Calculated properties

Calculations on a free-standing (100) film of 6 cation layers cut from polar orthorhombic (Pca21) HfO2 (polar axis c, with 1 × (3 O replaced by 2 N) on each face per 25 Å² cell) with one-shot HSE06 on r2SCAN+rVV10 orbitals and geometries (remark: not checked against measurements) yield a surface energy (mean of both faces, relative to the crystal and free NH3 and H2O at 0 K) of 4.6 J m-2 and an E_rel w.r.t. bulk monoclinic P21/c, NH₃(g) and H₂O(g) at 0 K of 1288.8 meV per cation.

Calculations on an isolated ZnO(0001) slab of 10 cation planes built from the P6_3mc wurtzite phase (2×2 cell, with 2 × (F⁻ added on the positive face and H⁺ added on the negative face) per 36 Å² cell) with r2SCAN+rVV10 (remark: not checked against measurements) yield a surface energy (mean of both faces, relative to the crystal and free HF at 0 K) of 0.5 J m-2, an energy with respect to bulk wurtzite (P63mc) and gas-phase HF at 0 K of 51.5 meV per cation and a ΔE_rxn per pair of charges added to the faces (clean-slab reference, HF consumed, exothermic if negative) of -3.832 eV.

Calculations on a substrate-free Hf₀.₅Zr₀.₅O₂ film with a thickness of 4 cation layers, cut parallel to the (010) plane of the polar Pca21 crystal (polar axis c, Hf and Zr in alternate planes, with 2 H2O taken up on each face per 27 Å² cell) with LDA on r2SCAN+rVV10 geometries (remark: the same calculation in r2SCAN+rVV10 missed its lab check) yield a surface energy (mean of both faces, relative to the crystal and free H2O at 0 K) of -0.5 J m-2.

Calculations on a free-standing (01-11) film of 6 cation layers cut from hexagonal (P-3m1) La2O3 (indexed on a 3.9 × 3.9 × 6.1 Å cell, 2×1 cell, with 3 × (O replaced by 2 F) on each face per 55 Å² cell) with r2SCAN on r2SCAN+rVV10 geometries (remark: not checked against measurements) yield a surface energy (mean of both faces, relative to the crystal and free HF and H2O at 0 K) of -1.7 J m-2, an energy relative to the bulk hexagonal (P-3m1) phase and free HF and H2O at 0 K of -495.6 meV per cation, a reaction energy relative to the bare film per O replaced by 2 F, consuming HF and releasing H₂O (negative if favorable) of -2.838 eV and an abs. face-to-face vacuum-level offset of 0.00 eV.

Calculations on the (375) surface of NiSi2 (fluorite structure, unreconstructed, terrace ending in a whole Si-Ni-Si layer, vicinal to (111), third lowest-energy edge termination in PBEsol at midway chemical potentials, whose least coordinated atom is Ni with 4 neighbours, with 1 fewer Si atom per period than the crystal and its terraces would have) with RPBE on rescaled PBEsol geometries (remark: not checked against measurements) yield a surface energy (chemical potentials midway between the pure elements' limits) of 1.1 J m-2.